HSE06 predicts that the Si$_{B}$–Va$_{B}$ complex in hexagonal BN (at the measured lattice, charge -3, spin 1/2, about C1 symmetry, nucleus: N with 3 B at 1.44 to 1.47 Å, 3.27 Å from the atom with the most spin) has a p-projected spin magnetization within the atom's PAW sphere of 0.014 electrons. HISS gives the P$_{Si}$–Va$_{Si}$ complex in 4H-SiC (h and k Si sites, moment 3 μB for q = 0 and 2 μB for q = -1, metastable structure for q = -1) (remark: the spin is unsure; such values missed their lab check) a spectral width of the emission at T = 0 K (e⁻ capture, initial q = 0) of 0.31 eV and a full width at half maximum of the emission band at 0 K for hole capture at charge -1 of 0.41 eV. B3LYP-D4/C-PCM with no outer waters gives aqueous [Ta(C6H5O3)(OH)4] (distorted octahedral, singlet, ligand bound by 1 carbonyl O and 1 phenolic O; ligand, in any protonation state: maltolate) a bond length Ta–O(phenolic) of 2.069 Å, a bond length between tantalum and the ligand's carbonyl O of 2.210 Å, a length of the shortest Ta–OH bond of 1.921 Å and a longest Ta–OH bond length of 1.971 Å. ωB97M-V//r²SCAN+rVV10 predicts that Pt(MeCp)Me3 adsorbed on bare monoclinic HfO2(001) (undissociated, 0.95 molecules/nm²) (remark: not checked against measurements; partly dissociated, with a bond stretched by over 18%; the surface is metastable, as it has a lower form; a bond of the surface opens) has an energy of adsorption, negative when adsorption is favorable of -2.64 eV.